First-principles data

Crystal  System  Theory  Remark  Result
underdense amorphous InGaZnO₄ of density 4.75 g/cm³  13 O atoms (those within 4 Å of the defect) at an O vacancy (charge 0; the missing O was bonded to 3 In; nearest metals In at 1.8 Å, In at 1.9 Å, In at 2.3 Å, Ga at 3.2 Å and Zn at 3.6 Å)  r2SCAN  not checked against measurements; a learned potential made the glass  average initial-state O 1s BE shift vs. the same atoms in the defect-free cell 0.06 eV
amorphous oxide with a metal composition of In:Ga:Zn = 1:2:1  13 O atoms (those within 4 Å of the defect) at interstitial H (charge -1; as H on metal; nearest metals Ga at 1.7 Å, Zn at 1.7 Å, Ga at 2.5 Å, Zn at 2.7 Å and Ga at 3.0 Å)  r2SCAN  not checked against measurements; a learned potential made the glass; usually not the lowest form at this charge; includes a lasting rearrangement of the glass; without the cell's charged background, about 0.2 eV higher per unit of positive charge  average initial-state O 1s BE shift vs. the same atoms in the defect-free cell 0.20 eV
amorphous In-Ga-Zn oxide (In:Ga:Zn = 3:1:1)  13 O atoms (those within 4 Å of the defect) at an O vacancy (charge 0; the missing O was bonded to 3 In and 1 Ga; nearest metals In at 2.1 Å, In at 2.1 Å, Ga at 2.2 Å, In at 2.4 Å and In at 2.6 Å)  r2SCAN  not checked against measurements; a learned potential made the glass; it may ionize in a larger cell  average initial-state O 1s BE shift vs. the same atoms in the defect-free cell 0.24 eV
amorphous oxide with a metal composition of In:Ga:Zn = 4:2:3  12 O atoms (those within 4 Å of the defect) at interstitial H (charge -1; as H on metal; nearest metals In at 1.8 Å, In at 2.0 Å, Ga at 2.1 Å, In at 2.6 Å and In at 3.5 Å)  r2SCAN  not checked against measurements; a learned potential made the glass; usually not the lowest form at this charge; without the cell's charged background, about 0.2 eV higher per unit of positive charge  average initial-state O 1s BE shift vs. the same atoms in the defect-free cell -0.23 eV
amorphous SiO₂ capped with amorphous HfO₂  model's 2 O atoms bonded to two Si and one Hf in the amorphous SiO2 in a stack  PBEsol on HSE06 geometries  atoms' shifts narrowly missed their lab check; one small model of the interface; includes this model's interface dipole  mean initial-state O 1s BE shift vs. the mean line inside the a-HfO₂ 1.03 eV; minimum O 1s binding energy shift without final-state screening, measured from the average line inside the amorphous HfO₂ 0.95 eV; max initial-state ΔE_B(O 1s) relative to the average E_B inside the amorphous HfO₂ 1.10 eV